Computed values

MgIrO3 (space group No. 148) was studied in r2SCAN (remark: the magnetic order is undecided), where its highest magnetic moment on any atom equals 0.52 Bohr magnetons, its spontaneous magnetization equals 0.22 T, its absolute value of the spin polarization at EF equals 100 % and its energy of the lowest non-ferromagnetic order relative to the ferromagnetic state equals 1 meV per magnetic atom.

Nb2VSe8S (space group P21/m) was studied in r2SCAN+D4, where its enthalpy of formation equals -0.75 eV/atom.

NaV3O6 (space group No. 176) was studied in r2SCAN, where its magnetization M equals 0.40 μB per atom.

rock-salt MnN (space group Fm-3m) was studied in r2SCAN, where its enthalpy of formation equals -0.59 eV/atom.

Within r2SCAN+rVV10, Pd2HfTaSe6 (space group Cm) is found to have a magnetization M of 0.00 μB per atom.

FeB4 (space group No. 58) was studied in r2SCAN, where its enthalpy of formation equals -0.09 eV/atom.

Within r2SCAN+rVV10, MgSb2S4 (space group No. 12) is found to have a bulk modulus B of 27 GPa.

Within r2SCAN, CoZr2Ta2N6 (space group No. 59) is found to have a magnetization M of 0.00 μB per atom.

VWSi2 (space group P4/nmm) was studied in r2SCAN, where its enthalpy of formation equals -0.27 eV/atom.

VMnRu2 (space group No. 225) was studied in r2SCAN, where its enthalpy of formation equals -0.29 eV/atom.

CaCoN (space group P42/mmc) (double counting: fixed, bands: r2scan, kelvin: 600) was studied in r2SCAN+DMFT at 600 K with a fixed double counting, paramagnetic, where its band gap of the paramagnetic state from DMFT equals 0.0 eV, its maximum single-axis long-lived local moment of the paramagnetic phase from DMFT equals 0.83 Bohr magnetons and its largest equal-time local moment ⟨m_z²⟩^(1/2) from dynamical mean-field theory (DMFT) equals 1.57 Bohr magnetons.

Within r2SCAN, Nb2V4InSn (space group No. 123) is found to have a highest magnetic moment on any atom of 2.09 Bohr magnetons, a spontaneous magnetization of 0.00 T, an absolute value of the spin polarization at EF of 0.00 % and an energy of the lowest non-ferromagnetic order relative to the ferromagnetic state of -283 meV per magnetic atom.

HfTaN3 (space group Pcca) was studied in r2SCAN, where its V/N equals 12.1 Å³ per atom.

NiVO(AsO4) (space group No. 62) was studied in r2SCAN+U, where its enthalpy of formation equals -1.75 eV/atom.

AgAu2BiO (space group P-1) was studied in r2SCAN+rVV10, where its calculated density equals 12.83 g/cm³, its E_compound − E_competing phases equals 62 meV/atom, its cohesive energy equals 3.66 eV/atom and its total DOS at the Fermi energy equals 0.20 per eV per atom.

SrHf2O5 (space group No. 14) was studied in r2SCAN, where its calculated electronic band gap equals 4.38 eV.

Ag3VO4 (space group Pnma) was studied in r2SCAN, where its clamped-ion permittivity ε∞ computed with the r2SCAN functional equals 5.20.

Within r2SCAN+rVV10, VPt2Sb3 (space group No. 194) is found to have an enthalpy of formation of -0.37 eV/atom.

NiCoTe3 (space group No. 162) was studied in r2SCAN+rVV10, where its enthalpy of formation equals -0.18 eV/atom.

Ba6Hf3TaMoReO18 (space group No. 6) was studied in r2SCAN, where its enthalpy of formation equals -3.20 eV/atom.

LiBe2BO4 (space group No. 31) was studied in r2SCAN, where its magnetization M equals 0.00 μB per atom.

elpasolite Rb2NaAlF6 (space group No. 225) was studied in r2SCAN, where its calculated density equals 3.93 g/cm³, its E_compound − E_competing phases equals -46 meV/atom and its cohesive energy equals 4.60 eV/atom.

Within r2SCAN, Sc3AlCrN5 (space group No. 6) is found to have a calculated density of 4.40 g/cm³, an E_compound − E_competing phases of 75 meV/atom and a cohesive energy of 6.05 eV/atom.

Within r2SCAN+rVV10, CsTaSeS2 (space group No. 36) is found to have an enthalpy of formation of -1.31 eV/atom.

CaNi3GeO8(01-12) (space group No. 166) was studied in r2SCAN, where its surface energy γ equals 0.78 J/m2.

Within r2SCAN, Zr3N (space group No. 182) is found to have a rigidity modulus of 65 GPa and a tensile modulus of 170 GPa.

MnVSe3F (space group P3m1) was studied in r2SCAN+rVV10, where its magnetization M equals 0.83 μB per atom.

Within r2SCAN+U+rVV10, FePdSbO5 (space group No. 10) is found to have a magnetization M of 0.00 μB per atom.

Within r2SCAN+U, Cu2SiO4 (space group No. 141) is found to have a stabilization energy of the best altermagnetic state over the best non-altermagnetic state of -9.0 meV per magnetic atom.

GeIrO3 (space group No. 164) was studied in r2SCAN, where its calculated density equals 8.67 g/cm³, its E_compound − E_competing phases equals 326 meV/atom, its cohesive energy equals 4.95 eV/atom and its total DOS at the Fermi energy equals 0.14 per eV per atom.

Within r2SCAN+rVV10, Sc2GeSe5 (space group No. 44) is found to have a calculated density of 4.72 g/cm³, an E_compound − E_competing phases of 36 meV/atom and a cohesive energy of 4.56 eV/atom.

Al7Te10 (space group R32) was studied in r2SCAN+rVV10, where its bulk modulus B equals 24 GPa.